## YBiV2O8 (space group I-4m2, No. 119)
r2SCAN meta-GGA results
formation energy: -2.7 eV per atom

## LaTa2Ir2 (space group I4/mmm)
vdW-DF2 results
formation energy: -0.7 eV per atom

## ordered Mo0.75W0.25N2 (space group P-6m2, No. 187)
DFT (PBEsol) results
remark: doubtful: two programs disagree under PBEsol
formation energy: -0.5 eV per atom

## NbRh2Hg (space group I4/mmm, No. 139)
rVV10 results
remark: doubtful: it includes the strain energy of another functional's geometry
formation energy: -0.2 eV per atom

## CaNiAgSi2 (space group I-4m2, No. 119)
MS-B86bl results
formation energy: -0.3 eV per atom

## ordered Ga0.375Al0.625 (space group Cmmm, No. 65)
SCAN results
formation energy: 0.0 eV per atom

## Ni2PtMn (space group P4/mmm, No. 123)
r2SCAN meta-GGA results
formation energy: -0.4 eV per atom

## TaMnRh2 (space group P4/mmm, No. 123)
BEEF-vdW results
remark: doubtful
formation energy: -0.4 eV per atom